Compound, Symmetry, System, Method, Result
RbLaMo2O8, P4/nnc, "Ba substituting for Rb, 1 in 4", PET-MAD-S 1.6+D3(BJ) (machine-learned potential), substitution energy -2.4 eV
trigonal Y3Sc3IrTe2, "P31m, trigonal", "neutral missing Sc atom, cell size N_atoms = 27", BLYP, density of states within about 0.4 eV of the Fermi level 0.904 states/eV per atom
trigonal Ga8Sb7P, "P3m1, trigonal", -, BEEF-vdW, computed band gap 0.0 eV
YTi2Co2, I4/mmm, "(100) surface, 4.1 Å film", HSE06 hybrid DFT, work function 2.6 eV